Calculated properties

| Compound | Space group | Case | Method | Remark | Result |
|---|---|---|---|---|---|
| the reaction Rh(EtCp)(chd)* → Rh(chd)* + (EtCp)* on Rh(211) precovered with 11.2 H per nm² | - | 1.78 nm² cell, chd: 1,3-cyclohexadiene | optB88-vdW//rev-vdW-DF2 | the same calculation in rev-vdW-DF2 missed its lab check on clean surfaces' barriers; the saddle has no imaginary mode on a rigid slab; an earlier saddle may be higher; it binds differently on the clean surface; the clean surface's value is doubtful | transition-state energy relative to that on the clean surface, both referenced to the gas phase 0.92 eV |
| perovskite-phase BaTiO<sub>3</sub> with Na occupying 2 of the Ba sites and Nb occupying 2 of the Ti sites in 8 formula units | - | one special quasirandom structure, stress-free | LDA | not checked against measurements | energy measured from the phase-separated perovskites 0.75 BaTiO<sub>3</sub> + 0.25 NaNbO<sub>3</sub> 72.9 meV per formula unit |
| a-In–Ga–Zn–O with cation ratio In:Ga:Zn = 1:4:1 | - | O atom (bonded to 1 In and 2 Ga; 3.85 Å from the defect) at an O vacancy (charge +2; the missing O was bonded to 2 Ga and 1 Zn; nearest metals Zn at 2.0 Å, Ga at 2.3 Å, Ga at 2.6 Å, In at 3.0 Å and Ga at 3.7 Å) | r2SCAN | not checked against measurements; a learned potential made the glass; includes a lasting rearrangement of the glass; without the cell's charged background, about 0.2 eV higher per unit of positive charge; with the core hole its sign may differ | initial-state ΔBE(O 1s) vs. the O mean in the defect-free film -0.14 eV; initial-state chemical shift of the O 1s XPS binding energy from the same atom's defect-free value 0.26 eV |
| wurtzite AlN | P63mc | Ag on Al's site, charge 0, spin 1, about C1 symmetry, nucleus: Al with 4 N at 1.87 to 1.89 Å, 1.87 Å from the atom with the most spin, the lower in axial coupling's size of 2 such | r²SCAN on HSE06 geometries | - | ²⁷Al quadrupolar coupling constant -2.66 MHz; atomic spin population (Voronoi partitioning) -0.001 electrons |
| monoclinic HfO<sub>2</sub>(-111) ALD starting surface with 2.3 terminal hydroxyls and 2.3 bridging hydroxyls (OH) per nm² | - | reaction Co(CO)3(NO) → Co(CO)2(NO)* + CO (neutral ligand's displacement), in-plane supercell area 1.31 nm² | r²SCAN+rVV10 | not checked against measurements | energy of the separated products relative to the separated reactants 0.31 eV; pre-desorption reaction energy, from separated reactants to adsorbed products -0.04 eV; E<sub>des</sub> (product) 0.35 eV |
| corundum (aluminum oxide) | - | C<sub>Al</sub>-Zr<sub>Al</sub> pair, charge +2, atom: C with 3 O at 1.30 Å, part of the defect | r²SCAN ΔSCF | such values missed their lab check; less sure, as charge may have moved towards the hole | C 1s core-level binding energy shift relative to substitutional C on the Al site in charge state +1 0.31 eV; C 1s XPS shift due to final-state effects (referenced to carbon substituting for aluminum in the +1 charge state) 0.05 eV |
| the aqueous conversion of [Hf(C4H6NO4)(OH)3(H2O)2] (distorted octahedral, singlet, ligand bound by 1 carboxyl O, protonated at amine N) to [Hf(C4H5NO4)(OH)2(H2O)] (octahedral, singlet, ligand bound by 1 amine N and 2 carboxyl O) | - | balanced by liquid water; ligand, in any protonation state: L-aspartate | PBE0-D3(BJ)/SMD//B3LYP-D4 with no outer waters | not checked against measurements | standard Gibbs energy change at 25 °C -7.6 kJ/mol |
| the reaction Si2H6* → SiH3SiH2* + H* on Si-terminated CoSi2(111) precovered with 2.7 (Cp) per nm² | - | 1.49 nm² cell | optB88-vdW//rev-vdW-DF2 | not checked against measurements; the layer rearranges into a higher form than its reference, and a lower one may exist; the search may have missed a lower arrangement of the layer | surface reaction energy ΔE, each adsorbate in its own cell -0.78 eV |
| gas-phase abstraction Ni(dmap)2 + CH<sub>3</sub> → Ni(CH<sub>3</sub>N(CH<sub>3</sub>)CHCH(CH<sub>3</sub>)O)(dmap) + CH<sub>4</sub> | - | dmap: 1-dimethylamino-2-propoxide | ωB97X-D3(BJ) | - | C-H bond length in the second product (bond formed by the reaction) 1.10 Å; C–H Mayer bond order in the second product (new bond) 1.00; partial atomic charge of carbon in the second product (Hirshfeld method) -0.17 e |
| tetragonal TiAl<sub>3</sub> (titanium trialuminide) | #139 | D0₂₂-type, tensile strain along [001] with all other stress components relaxed | r2SCAN | - | frequency of the softest non-translational phonon mode in a small supercell under 15% tensile strain (negative values denote imaginary modes) 2.09 THz; frequency of the softest non-translational phonon mode in a small supercell under 20% tensile strain (negative values denote imaginary modes) 0.39 THz |
| substitutional N on an O site near the amorphous HfO<sub>2</sub>/amorphous In<sub>2</sub>O<sub>3</sub> interface | - | 0.6 angstroms inside the In<sub>2</sub>O<sub>3</sub> (amorphous) from interface 1 | TASK | one site in one model; the glass itself may hold the carrier; includes a wider rearrangement of the stack; an unsure charge correction; the same calculation in HSE06 missed its lab check | trap energy E<sub>T</sub> − E<sub>V</sub> for the +5/+2 transition, with respect to the a-In<sub>2</sub>O<sub>3</sub> valence band 1.44 eV |
| surface reaction (CH3)2NNH2* → CH3N(CH2)NH2* + H* over Ir(111) in the presence of 3.1 adsorbed acac groups per nm² | - | 1.61 nm² cell, acac: acetylacetonate | harmonic transition-state theory on rev-vdW-DF2 | this method missed its lab check on clean surfaces' barriers; the layer has a lower arrangement that the search missed; the layer rearranges into a higher form than its reference, and a lower one may exist; the search may have missed a lower arrangement of the layer; may be too fast, as any rise to the separated fragments isn't counted | log10 k<sub>f</sub>(200 °C) in s⁻¹ 0.5; log10 k<sub>f</sub>(300 °C) in s⁻¹ 2.2; log10 k<sub>f</sub>(400 °C) in s⁻¹ 3.4; log10 of the reactive uptake coefficient at 300 °C, excluding site blocking by the layer -10.6 |
| β-gallium(III) oxide | #12 | Cl<sub>O</sub>-N<sub>O</sub> pair, charge +1, spin 1/2, on the O site with 3 Ga at a mean 1.91 Å and the O site with 3 Ga at a mean 1.87 Å, about C1 symmetry, nucleus: Ga with 1 N at 1.93 Å, 4 O at 1.93 to 2.12 Å and 1 Cl at 2.41 Å, 1.93 Å from the atom with the most spin | DD-PBE0 on HSE06 geometries | - | nuclear quadrupole coupling constant (NQCC) of gallium-69 -30.3 MHz; atomic spin population (Voronoi partitioning) -0.004 electrons |
| cubic HfC (hafnium carbide) | #225 | Fe diffusion via vacancies, occupying the Hf lattice site, associated with a missing Hf atom | r2SCAN | not checked against measurements | E<sub>b</sub>(solute–vacancy), with E<sub>b</sub> > 0 for attraction 1.37 eV |
| reaction Al(iPr-amd)Cl* → AlCl* + iPr-amd* on Al-terminated Ni2Al3(10-11) | - | iPr-amd: N,N'-diisopropylacetamidinate | harmonic transition-state theory on optB88-vdW//rev-vdW-DF2 | the same calculation in rev-vdW-DF2 missed its lab check on barriers | log10 k<sub>f</sub>(200 °C) in s⁻¹ 0.8; log10 k<sub>f</sub>(300 °C) in s⁻¹ 3.1; log10 k<sub>f</sub>(400 °C) in s⁻¹ 4.7; log10 of the site-normalized backward rate constant in s⁻¹ at unit coverages, 300 °C 1.3 |
| O vacancy with added NH near the interface of Al2O3 on Al0.25Ga0.75N(0001) | - | interface 1 between Al<sub>0.25</sub>Ga<sub>0.75</sub>N (Ga face, (0001)) and amorphous Al<sub>2</sub>O<sub>3</sub>, 0.8 Å into the Al<sub>2</sub>O<sub>3</sub> | HSE06 | one site in one model | total spin moment in charge state +1 1 Bohr magnetons; peak single-atom spin from Hirshfeld population analysis, on N, in the +1 charge state 0.61 Bohr magnetons |
| α-cristobalite SiO<sub>2</sub>(101) surface with 4.9 single silanol groups per nm² | - | band of the Si-O stretch of OH bonded to Si (mixed with the bend of OH bonded to Si; motion of the slab's own bonds; 6 modes per cell) at the reacting site after the step O-SiMe3* + [AlMe2(OiPr)]2 → O-Al2Me3(OiPr)2* + SiMe4 (earlier: SiMe3(NMe2) binds at O-H and loses NMe2 as HNMe2), 1.6 nm² per periodic cell | rev-vdW-DF2 | not checked against measurements; the product may have lower forms | per-cell infrared absorption intensity for light polarized normal to the surface 310 km/mol |
| CuCl(110) | - | ligand transfer Cl* + HI → I* + HCl, which hands I to a top Cu atom (originally bonded to 3 Cl), 1.60 nm² cell | ωB97M-V//r²SCAN+rVV10 | not checked against measurements; the whole slab distorted, so it may not be the real surface | adsorption energy before reaction (negative if bound) -0.36 eV; ΔE (separated reactants → separated products) -0.49 eV; energy of the adsorbed product state with respect to the separated reactants 0.07 eV; ΔE<sub>rxn</sub> (separated reactants → separated products, lowest-energy surface configuration found) -0.56 eV |
| protolysis reaction Al(CH<sub>3</sub>)<sub>2</sub>Cl(g) + CH<sub>3</sub>C(O)OH(g) → Al(CH<sub>3</sub>C(O)O)(CH<sub>3</sub>)Cl(g) + CH<sub>4</sub>(g) | - | - | transition-state theory with Eckart tunneling on CCSD(T)//ωB97X-D3(BJ) | the same calculation in ωB97M-V missed its lab check on rates; in ωB97M-V at 300 °C it's limited by collisions, so only an upper bound; overstated, as the saddle lies below the reactants | log₁₀ of the second-order rate constant (cm³ molecule⁻¹ s⁻¹) in the infinite-pressure limit at 100 °C -9.4; log₁₀ of the second-order rate constant (cm³ molecule⁻¹ s⁻¹) in the infinite-pressure limit at 200 °C -9.4; log₁₀ of the second-order rate constant (cm³ molecule⁻¹ s⁻¹) in the infinite-pressure limit at 300 °C -9.4; log₁₀ of the second-order rate constant (cm³ molecule⁻¹ s⁻¹) in the infinite-pressure limit at 400 °C -9.8 |
| GaN (gallium nitride) | - | Al<sub>Ga</sub>-N<sub>i</sub> pair, charge state +2, C1 symmetry | r2SCAN | - | N-N bond distance at the defect in a 72-site cell with one k-point 1.184 Å; average distance between the defect Al and its 4 neighbouring N atoms in a supercell of 72 lattice sites sampled at a single k-point 1.864 Å; net spin magnetic moment 1 Bohr magnetons |
| protolytic elimination of CH<sub>3</sub>OH from SiF(OCH<sub>3</sub>)<sub>3</sub> + HF to form SiF<sub>2</sub>(OCH<sub>3</sub>)<sub>2</sub> in the gas phase | - | - | ωB97M-V//ωB97X-D3(BJ) | - | molar reaction enthalpy Δ<sub>r</sub>H at T = 298 K -33.2 kJ/mol; ΔG<sub>rxn</sub> (100 °C, 1 bar) -45.1 kJ/mol; ΔG<sub>rxn</sub> (200 °C, 1 bar) -48.7 kJ/mol; ΔG<sub>rxn</sub> (300 °C, 1 bar) -52.2 kJ/mol; ΔG<sub>rxn</sub> (400 °C, 1 bar) -55.7 kJ/mol |
| rearranged form of amorphous Si3N4 with F and NH | - | one impact of a neutral 25 eV Ne atom, incident along the normal, aimed at a point 0.1 Å from the highest Si atom, on a line that passes 0.69 Å from F 0.6 Å above the top and 0.10 Å from Si 0.8 Å below the top, slab at 0 K, depths below the host's highest atom, negative above it | r²SCAN molecular dynamics | one trajectory, not a mean; a learned potential made the glass | potential energy gain after 0.8 fs 0.00 eV; potential energy gain after 5 fs 0.17 eV; potential energy gain after 9.3 fs 2.74 eV; potential energy gain after 13.2 fs 9.66 eV; potential energy gain after 15.8 fs 6.48 eV; potential energy gain after 22.7 fs 3.54 eV |
| fluorinated anatase TiO2(101), with 5.2 terminal F and 5.2 bridging F per nm², after adsorbing 0.9 HF per nm² | - | 1.16 nm² slab cell | HSE06//r²SCAN+rVV10 | - | modification-induced vacuum level shift, measured against the potential deep inside the slab -0.05 eV |
| AlH(CH3) adsorbed on Al-terminated RuAl(100) precovered with 5.6 Cl per nm² | - | 1.07 nm² cell | rev-vdW-DF2 | the search may have missed a lower arrangement of the layer | minimum Al-Al bond length between adsorbate and surface 2.58 Å; closest Al(ads)–Ru(surf) contact 2.66 Å; closest H(ads)–Al(surf) contact 1.73 Å; adsorbate Al–C bond length 1.97 Å; max. C-H bond length (adsorbate) 1.11 Å; adsorbate Al–H bond length 1.73 Å |
| elementary step N<sub>2</sub>H<sub>4</sub>* → NH<sub>2</sub>NH* + H* on Cl-covered Ru(0001) with 5.9 preadsorbed Cl atoms per nm² | - | slab cell with a surface area of 1.02 nm² | RPBE//rev-vdW-DF2 | - | transition-state energy relative to the adsorbed reactant 1.31 eV; activation energy of the reverse reaction from the separately adsorbed products 1.17 eV; transition-state energy relative to that on the clean surface, both referenced to the gas phase 0.29 eV |
| hexagonal NbN (niobium nitride) | #187 | Ge<sub>Nb</sub> | RPBE on r²SCAN geometries | not checked against measurements | defect formation energy of dissolved Ge, chemical potentials fixed by bulk Ge and bulk Nb 4.30 eV |
| GaN (P63mc) with P on 1.39% of the N sites (6.1×10²⁰ cm⁻³) | - | periodic array of neutral dopants, at the undoped r2SCAN lattice, no spin-orbit coupling | r2SCAN | not checked against measurements; other states lie between the host-like edges | calculated minimum filled-to-empty band gap E<sub>gap</sub> of the doped material across the Brillouin-zone sampling points 2.224 eV |
| monoclinic zirconium dioxide | #14 | La<sub>Zr</sub>-Nb<sub>Zr</sub> pair, charge +1, spin 1/2, about C1 symmetry, nucleus: La with 7 O at 2.31 to 2.43 Å, part of the defect, 4.39 Å from the atom with the most spin | PBEsol on HSE06 geometries | a lower, rearranged state exists | atomic spin population (Voronoi partitioning) 0.027 electrons |
| hydroxylated wurtzite ZnO(0001) with 5.6 bridging OH/nm² | - | reaction O-H* + Ta(NMe2)5 → O-Ta(NMe2)4* + HNMe2 (first ligand exchange), in-plane supercell area 1.08 nm² | r²SCAN+rVV10 | this method missed its lab check on barriers; the polar slab has an unscreened field | E<sub>a</sub> from the adsorbed state 0.26 eV; apparent activation energy (TS relative to the separated reactants) -1.36 eV; barrier for the back reaction of the adsorbed products 0.07 eV |
| gaseous MoCl5(NH2) | - | name: amidopentachloromolybdenum | G0W0@ωB97X-D3(BJ)//ωB97X-D3(BJ) | not checked against measurements | binding energy of the occupied level numbered 13 from the HOMO, degenerate sets counted once 18.4 eV; binding energy of the occupied level numbered 14 from the HOMO, degenerate sets counted once 24.7 eV; binding energy of the occupied level numbered 15 from the HOMO, degenerate sets counted once 25.4 eV; binding energy of the occupied level numbered 16 from the HOMO, degenerate sets counted once 27.8 eV |
| RhSi | Pnma | dissolved Au, rich limits set by the pure elements or spontaneous vacancies, ignoring other compounds | optB86b-vdW on r²SCAN geometries | the same calculation in r2SCAN missed its lab check | activation energy for Si-vacancy-mediated diffusion at equilibrium under Rh-rich conditions, referenced to the most stable site 1.79 eV; Si-rich equilibrium activation enthalpy of diffusion via V_Si, with its most stable site as the zero of energy 6.44 eV |
| regular Ge-Ge bond with added NH near the interface of nitrided GeO2 on Ge(001) | - | in the germanium, 1.1 Å away from interface 2 | HSE06 | one site in one model; a metastable level; a lower structure may be missing; a nearby site is lower; a lower state of another sort isn't counted; its rebonding leaves an atom further out short of a bond; this method missed its lab check | (+2/+1) charge transition level above the Ge VBM 0.17 eV |